α-quartz silica, substitutional Ga impurity at the Si site, charge +1, spin 1, about C1 symmetry, nucleus: O with 1 Si at 1.61 Å and 1 Ga at 1.74 Å, 2.86 Å from the atom with the most spin
functional: r²SCAN on HSE06 geometries
remark: HSE06, which gave the structure, may spread the hole too far
quadrupole coupling eQVzz/h of ¹⁷O: -4.82 MHz
net spin on the atom (in its Voronoi cell): 0.156 electrons

m-hafnia, interstitial Co atom, charge +2, spin 1/2, about Ci symmetry, nucleus: O with 1 Co at 1.89 Å and 3 Hf at 2.15 to 2.22 Å, 1.89 Å from the atom with the most spin, mean of 2 alike
functional: r²SCAN on HSE06 geometries
quadrupole coupling eQVzz/h of ¹⁷O: -3.91 MHz
net spin on the atom (in its Voronoi cell): -0.024 electrons

sapphire (aluminum oxide), complex of a substitutional C impurity at the Al site and an O-site vacancy, charge 0, spin 1/2, about C1 symmetry, nucleus: O with 1 C at 1.47 Å and 3 Al at 1.94 to 2.13 Å, 1.47 Å from the atom with the most spin
functional: r²SCAN on HSE06 geometries
remark: this charge is never the stable one
quadrupole coupling eQVzz/h of ¹⁷O: -8.73 MHz
net spin on the atom (in its Voronoi cell): 0.043 electrons

monoclinic zirconium dioxide, substitutional N impurity at the O site, charge 0, spin 1/2, on the O site with 3 Zr at a mean 2.09 Å, about C1 symmetry, nucleus: O with 3 Zr at 2.04 to 2.17 Å, 2.79 Å from the atom with the most spin
functional: DD-PBE0 on HSE06 geometries
remark: this charge is never the stable one; the sign means little, as η is near 1
quadrupole coupling eQVzz/h of ¹⁷O: -0.82 MHz

ordered Hf0.5Zr0.5O2 in Pc, substitutional Cu impurity at the Hf site, polar orthorhombic phase, Hf and Zr in alternate (001) planes, charge -2, spin 1/2, about C1 symmetry, nucleus: O with 1 Cu at 2.11 Å, 2 Zr at 2.13 to 2.23 Å and 1 Hf at 2.21 Å, 2.11 Å from the atom with the most spin
functional: r²SCAN on HSE06 geometries
quadrupole coupling eQVzz/h of ¹⁷O: 1.30 MHz
net spin on the atom (in its Voronoi cell): 0.061 electrons

B4 zinc oxide, oxygen–zinc divacancy, charge +2, spin 1, about Cs symmetry, nucleus: O with 3 Zn at 1.90 to 1.91 Å, 3.38 Å from the atom with the most spin
functional: r²SCAN on HSE06 geometries
quadrupole coupling eQVzz/h of ¹⁷O: 1.43 MHz
net spin on the atom (in its Voronoi cell): 0.143 electrons

IGZO (InGaZnO4) in P2/m, substitutional Pt impurity at the Ga site, Ga and Zn ordered in rows, charge 0, spin 1/2, about Cs symmetry, nucleus: O with 2 Ga at 1.88 to 2.15 Å and 2 Zn at 1.99 Å, 3.61 Å from the atom with the most spin
functional: hybrid DFT (HSE06)
remark: the sign means little, as η is near 1
quadrupole coupling eQVzz/h of ¹⁷O: -2.54 MHz
field-gradient asymmetry η: 0.90

β-Ga2O3 in C2/m, W on Ga's site, charge +2, spin 1/2, on the Ga site with 6 O at a mean 2.00 Å, about Cs symmetry, nucleus: O with 3 Ga at 1.91 to 2.12 Å and 1 W at 2.07 Å, 2.07 Å from the atom with the most spin, mean of 2 alike
functional: r²SCAN on HSE06 geometries
quadrupole coupling eQVzz/h of ¹⁷O: -2.09 MHz
net spin on the atom (in its Voronoi cell): 0.038 electrons

rutile germania in P42/mnm, substitutional Al impurity at the Ge site, charge 0, spin 1/2, about Cs symmetry, nucleus: O with 1 Al at 1.97 Å and 2 Ge at 1.98 to 2.02 Å, with the most spin
functional: r²SCAN on HSE06 geometries
quadrupole coupling eQVzz/h of ¹⁷O: -3.12 MHz
net spin on the atom (in its Voronoi cell): 0.451 electrons